DFT results

r²SCAN+rVV10 predicts that ScTe3 (P21/m, monoclinic) has a unscreened plasma energy of free electrons of 3.20 eV, a least unscreened plasma energy over polarisations of 0.50 eV, a lowest plasmon of 17.13 eV, a sunlight absorbed by an opaque piece of 56 %, a daylight through a 10 nm film of 44 % and a width of hyperbolic range of 0.73 eV. r2SCAN meta-GGA gives ScHfRuZn (P4mm, tetragonal) a unscreened plasma energy of free electrons of 4.12 eV, a least unscreened plasma energy over polarisations of 3.81 eV, a lowest plasmon of 13.61 eV, a sunlight absorbed by an opaque piece of 48 %, a daylight through a 10 nm film of 21 % and a width of hyperbolic range of 0.00 eV. r2SCAN meta-GGA predicts that La3CuZn2 (P4/mmm, tetragonal) has a unscreened plasma energy of free electrons of 4.46 eV, a least unscreened plasma energy over polarisations of 4.26 eV, a lowest plasmon of 11.67 eV, a plasmonic quality −ε1/ε2 at 633 nm of 0.20, a sunlight absorbed by an opaque piece of 38 % and a daylight through a 10 nm film of 23 %. r2SCAN meta-GGA gives Ti5Ru6Sb (Immm, orthorhombic) a unscreened plasma energy of free electrons of 2.58 eV, a least unscreened plasma energy over polarisations of 2.34 eV, a lowest plasmon of 14.70 eV, a sunlight absorbed by an opaque piece of 44 %, a daylight through a 10 nm film of 12 % and a width of hyperbolic range of 0.00 eV. r2SCAN meta-GGA predicts that Pd7BiSb2 (I4/mmm) has a unscreened plasma energy of free electrons of 4.09 eV, a least unscreened plasma energy over polarisations of 3.31 eV, a plasmonic quality −ε1/ε2 at 633 nm of 0.36, a sunlight absorbed by an opaque piece of 36 %, a daylight through a 10 nm film of 31 % and a width of hyperbolic range of 0.00 eV. r2SCAN meta-GGA predicts that ordered Ba0.5Sr0.5Mg (P4/mmm, tetragonal) has a unscreened plasma energy of free electrons of 3.56 eV, a least unscreened plasma energy over polarisations of 3.20 eV, a lowest plasmon of 7.79 eV, a plasmonic quality −ε1/ε2 at 633 nm of 0.18, a sunlight absorbed by an opaque piece of 38 % and a daylight through a 10 nm film of 36 %. r2SCAN meta-GGA predicts that Ni2NbGa (P63/mmc, hexagonal) has a unscreened plasma energy of free electrons of 2.56 eV, a least unscreened plasma energy over polarisations of 2.01 eV, a lowest plasmon of 15.65 eV, a sunlight absorbed by an opaque piece of 46 %, a daylight through a 10 nm film of 12 % and a width of hyperbolic range of 0.00 eV. r2SCAN meta-GGA predicts that Dy2Cu12Ga5 (R-3m, rhombohedral) has a unscreened plasma energy of free electrons of 4.18 eV, a least unscreened plasma energy over polarisations of 3.87 eV, a lowest plasmon of 14.30 eV, a plasmonic quality −ε1/ε2 at 633 nm of 0.87, a sunlight absorbed by an opaque piece of 30 % and a daylight through a 10 nm film of 32 %.